Calculated properties

Formula, Symmetry, Method, "n (E ∥ b, λ = 589 nm)", Principal refractive index at 589 nm (axis close to the bc-plane normal), Refractive index at 589 nm at 5° to the c axis
K3FeS3, P21/c, r²SCAN+rVV10 shifted to the HSE06 gap, 2.10, 2.10, 2.23